Crystal, Method, Remark, Result
O₂ interstitial in amorphous In-Ga oxide with a cation ratio of In:Ga = 2:1, HISS, "a learned potential made the glass; not checked against measurements, and a related check on crystals missed", standard deviation over sites beside voids of the transition level (0/-2) 0.43 eV; standard deviation over sites beside voids of the transition level (0/-1) 0.55 eV; standard deviation over sites beside voids of the transition level (-1/-2) 0.51 eV
O₂ interstitial in amorphous In-Zn oxide with a cation ratio of In:Zn = 2:1, DD-PBE0, "a learned potential made the glass; not checked against measurements, and a related check on crystals missed", standard deviation over sites beside voids of the transition level (0/-2) 0.23 eV; standard deviation over sites beside voids of the transition level (0/-1) 0.29 eV; standard deviation over sites beside voids of the transition level (-1/-2) 0.37 eV
interstitial O₂ molecule in a-InGaZnO of composition In:Ga:Zn = 3:1:2, DFT-HSE06, "a learned potential made the glass; not checked against measurements, and a related check on crystals missed", standard deviation over sites beside voids of the transition level (0/-2) 0.35 eV; standard deviation over sites beside voids of the transition level (0/-1) 0.51 eV; standard deviation over sites beside voids of the transition level (-1/-2) 0.39 eV
"interstitial O₂ molecule in InGaZnO₄ (amorphous, 270 K/ps cooling)", HSE06 (relaxed in HSE06), "a learned potential made the glass; not checked against measurements, and a related check on crystals missed", standard deviation over sites beside voids of the transition level (0/-2) 0.20 eV; standard deviation over sites beside voids of the transition level (0/-1) 0.26 eV; standard deviation over sites beside voids of the transition level (-1/-2) 0.28 eV
O₂ interstitial in amorphous In-Ga oxide with a cation ratio of In:Ga = 1:1, HISS, "a learned potential made the glass; not checked against measurements, and a related check on crystals missed", standard deviation over sites beside voids of the transition level (0/-2) 0.31 eV; standard deviation over sites beside voids of the transition level (0/-1) 0.32 eV; standard deviation over sites beside voids of the transition level (-1/-2) 0.49 eV
an interstitial O2 molecule in amorphous In-Ga-Zn oxide (In:Ga:Zn = 1:3:2), DD-PBE0, "a learned potential made the glass; not checked against measurements, and a related check on crystals missed", standard deviation over sites beside voids of the transition level (0/-2) 0.26 eV; standard deviation over sites beside voids of the transition level (0/-1) 0.37 eV; standard deviation over sites beside voids of the transition level (-1/-2) 0.31 eV
an interstitial O2 molecule in amorphous In-Ga-Zn oxide (In:Ga:Zn = 1:1:4), DD-PBE0, "a learned potential made the glass; not checked against measurements, and a related check on crystals missed", standard deviation over sites beside voids of the transition level (0/-2) 0.13 eV; standard deviation over sites beside voids of the transition level (0/-1) 0.16 eV; standard deviation over sites beside voids of the transition level (-1/-2) 0.25 eV
O₂ interstitial in amorphous Ga-Zn oxide with a cation ratio of Ga:Zn = 1:5, HSE06 (relaxed in HSE06), "a learned potential made the glass; not checked against measurements, and a related check on crystals missed", standard deviation over sites beside voids of the transition level (0/-2) 0.20 eV; standard deviation over sites beside voids of the transition level (-1/-2) 0.24 eV
interstitial O₂ molecule in a-InGaZnO of composition In:Ga:Zn = 2:1:3, DFT-HSE06, "a learned potential made the glass; not checked against measurements, and a related check on crystals missed", standard deviation over sites beside voids of the transition level (0/-2) 0.27 eV; standard deviation over sites beside voids of the transition level (0/-1) 0.33 eV; standard deviation over sites beside voids of the transition level (-1/-2) 0.38 eV